First-principles data

Calculations on CaB2GeO6 (R-3) with GGA-PBEsol yield a wavenumber of the lowest-lying optical phonon at the Brillouin zone centre (negative if imaginary) of 182.5 cm^-1, a relative permittivity ε_r (electronic contribution, averaged over directions) of 3.342, a Tr(κ_L)/3 at room temperature of 11.96 W/(m·K), a κ_lat ⊥ c at room temperature of 14.03 W/(m·K), a c-axis κ_lat at room temperature of 7.819 W/(m·K) and a mean phonon thermal conductivity κ_ph at room temperature, excluding phonon-isotope scattering of 12.19 W/(m·K).
Calculations on Cd3GeI8 (R-3m) (-0.5% biaxial strain in the (0001) plane) with r²SCAN+rVV10 yield a lattice parameter a of 8.439 Å, a c lattice constant of 20.85 Å, a calculated density of 5.521 g/cm^3, an average nearest-neighbor distance ⟨d_NN⟩ of 2.991 Å, a shortest Cd–neighbor distance in the first coordination shell of 2.983 Å and a d_max from Cd to its first coordination shell of 2.996 Å.
Calculations on V1 W1 Zr1 (Imma) with r²SCAN yield a cell volume per atom of 17.4 A^3/atom.
Calculations on Ba1 La1 Si2 Zn2 (P-3m1) ((0001)-plane biaxial strain: +2%, cell clamped out of plane) with GGA-PBEsol yield a density of states within about 0.2 eV of the Fermi energy of 0.630 states/eV per atom, an E(ε) − E(0) of 9.604 meV per atom and a direction-averaged in-plane stress σ_ip (positive for tension) of 3.084 GPa.
With r²SCAN, we obtain for Cu1 O1 (P4_2/mmc) a wavenumber of the lowest-lying optical phonon at the Brillouin zone centre (negative if imaginary) of 177.4 cm^-1.
Calculations on C1 Si5 (P3m1) (at the lattice parameters of Ge5C) with r²SCAN yield an average nearest-neighbor distance ⟨d_NN⟩ of 2.211 Å and a mean first-shell distance ⟨R⟩ for the Si site of 2.344 Å.
With mBEEF, we obtain for Br3 I1 K2 (C2/m) a formation energy from the elements of -1.47 eV/atom.
With HSEsol, we obtain for Nb1 Si2 (Cmcm) a density of states within about 0.2 eV of the Fermi energy of 0.309 states/eV per atom.